formula & symmetry & system & functional & remark & result & experimental value \\
\hline
In₂GaP₂Sb & P3m1 & V_{In}⁰ center (next to 1 P and 3 Sb), periodic cell with 24 atoms & PBE+D3(BJ) & - & calculated ε(lowest unoccupied) − ε(highest occupied) 0.000 eV & - \\
thallous chloride & Fm3̄m & - & DFT-PBEsol & - & calculated electronic band gap 2.43 eV & TlCl (cubic, Pm-3m): band gap 3.2 eV \\
Ta₄Se₅S₃ & - & 2D slab & DFT-r2SCAN & doubtful: it includes the strain energy of another functional's geometry & formation energy per atom -1.01 eV/atom & - \\
tetragonal rutile vanadium(IV) oxide & - & (001) face, slab thickness = 7.1 Å & DFT-r2SCAN & - & D(E) averaged from about 0.2 eV below to about 0.2 eV above E_F 0.335 states/eV per atom; spin polarization P close to the Fermi level 99.88 %; highest spin moment of any atom 1.058 μB & - \\